DFT results

In$_3$Co$_3$Ni$_4$ in P2/m, no. 10 by DFT (r2SCAN) → density of states N(E) averaged over approximately E$_F$ ± 0.4 eV 0.662 states/eV per atom, degree of spin polarisation around E$_F$ -36.53 %, highest spin moment of any atom 2.141 μ_B
CaPd4Ga6 in P-6m2, Al substituting for Ga (11-fold site), 5.56% Al by DFT (PBEsol) → density of states N(E) averaged over approximately E$_F$ ± 0.4 eV 0.355 states/eV per atom
chromium metal in Pm$\bar{3}$n, no. 223, substitutional Lu impurity (14-fold site), 6.25% Lu by HISS → density of states N(E) averaged over approximately E$_F$ ± 0.4 eV 0.459 states/eV per atom
Mo$_2$W$_3$NbC$_3$ in P3m1, no. 156, Mn incorporated on the Nb sublattice, 1 in 4 by DFT (r2SCAN) → density of states N(E) averaged over approximately E$_F$ ± 0.4 eV 0.452 states/eV per atom
InNb$_3$ in Pm$\bar{3}$n, no. 223, Mo incorporated on the Nb sublattice, 1 in 24 by HSE12s → density of states N(E) averaged over approximately E$_F$ ± 0.4 eV 0.998 states/eV per atom
MoWZr$_2$S$_8$ in Pmm2, no. 25 by rVV10 → density of states N(E) averaged over approximately E$_F$ ± 0.4 eV 0.600 states/eV per atom
MgRh4NiIn2 in P4/mmm by DFT (r2SCAN) → density of states N(E) averaged over approximately E$_F$ ± 0.4 eV 0.486 states/eV per atom, degree of spin polarisation around E$_F$ -47.38 %, highest spin moment of any atom 1.158 μ_B
alpha-Ta2C in P-3m1 by r²SCAN+D3(BJ)-ATM → density of states N(E) averaged over approximately E$_F$ ± 0.4 eV 0.244 states/eV per atom
Ba2Cu3O5 in C2/m, Cr substituting for Cu (4-fold site), 1 in 15 by DFT (r2SCAN) → density of states N(E) averaged over approximately E$_F$ ± 0.4 eV 0.227 states/eV per atom, degree of spin polarisation around E$_F$ 20.81 %, M$_{tot}$ per cell 2.823 μ_B, highest spin moment of any atom 2.349 μ_B
SnPt$_2$Si$_2$ in P6$_3$/mmc, no. 194, As incorporated on the Sn sublattice, 1 in 8 by DFT (r2SCAN) → density of states N(E) averaged over approximately E$_F$ ± 0.4 eV 0.303 states/eV per atom
D019 Ti3In in P63/mmc, Cu substituting for In, 25% Cu by hybrid DFT (HSE06) → density of states N(E) averaged over approximately E$_F$ ± 0.4 eV 0.847 states/eV per atom
Co$_6$WTaTi$_8$ in I4/mmm, no. 139 by DFT (PBEsol) → density of states N(E) averaged over approximately E$_F$ ± 0.4 eV 1.095 states/eV per atom, maximum zone-centre vibrational frequency of the computational cell 327.3 cm⁻¹, excess enthalpy over a mechanical mixture of P4/mmm Ti$_4$WCo$_3$ and P4/mmm Ti$_4$TaCo$_3$ 8.684 meV atom⁻¹
RhLaP in P6$_3$/mmc, no. 194 by DFT (r2SCAN) → density of states N(E) averaged over approximately E$_F$ ± 0.4 eV 0.753 states/eV per atom
Cu$_4$Pt$_3$ in R3, no. 146, neutral B at an interstitial site, 28-atom cell by hybrid DFT (HSE06) → density of states N(E) averaged over approximately E$_F$ ± 0.4 eV 0.309 states/eV per atom
Sc$_2$SbSe in Pnma, no. 62, Mo incorporated on the Sb sublattice, 1 in 8 by DFT (LDA) → density of states N(E) averaged over approximately E$_F$ ± 0.4 eV 0.495 states/eV per atom
In$_3$CuCa$_3$Si$_2$ in P31m, no. 157, neutral vacancy on the Si sublattice, 27-atom cell by DFT (r2SCAN) → density of states N(E) averaged over approximately E$_F$ ± 0.4 eV 0.266 states/eV per atom
Pd$_4$Sr$_3$Sb$_4$ in Pmmm, no. 47, neutral Sr antisite on the Sb site (3-fold site), 33-atom cell by HSE12 → density of states N(E) averaged over approximately E$_F$ ± 0.4 eV 0.184 states/eV per atom
GaAlNb$_6$ in Pm$\bar{3}$, no. 200 by LAK → density of states N(E) averaged over approximately E$_F$ ± 0.4 eV 1.203 states/eV per atom
Ti$_3$ZrN in Pm$\bar{3}$m, no. 221, neutral vacancy on the Ti sublattice, 40-atom cell by hybrid DFT (HSE06) → density of states N(E) averaged over approximately E$_F$ ± 0.4 eV 0.708 states/eV per atom
L10 NiPt in P4/mmm, W substituting for Ni, 1 in 16 by DFT (r2SCAN) → density of states N(E) averaged over approximately E$_F$ ± 0.4 eV 1.005 states/eV per atom, degree of spin polarisation around E$_F$ -58.75 %, M$_{tot}$ per cell 17.87 μ_B, highest spin moment of any atom 1.019 μ_B
InPt$_2$Np$_2$ in P4/mbm, no. 127, Hf incorporated on the Np sublattice, 1 in 12 by PBEsol+SOC (remark: not the ground state) → density of states N(E) averaged over approximately E$_F$ ± 0.4 eV 2.188 states/eV per atom, M$_{tot}$ per cell 33.69 μ_B, highest spin moment of any atom 3.027 μ_B, largest orbital moment magnitude on any atom 3.130 μ_B
CoZr$_5$Sb$_3$ in P6$_3$/mcm, no. 193, Ta incorporated on the Zr sublattice (17-fold site), 1 in 20 by r²SCAN+rVV10 → density of states N(E) averaged over approximately E$_F$ ± 0.4 eV 0.621 states/eV per atom
AlNiRu$_2$TiSi in I4mm, no. 107 by DFT (LDA) → density of states N(E) averaged over approximately E$_F$ ± 0.4 eV 0.467 states/eV per atom
Nb$_3$Te in Pm$\bar{3}$n, no. 223, Re incorporated on the Nb sublattice, 1 in 24 by optB86b-vdW → density of states N(E) averaged over approximately E$_F$ ± 0.4 eV 0.565 states/eV per atom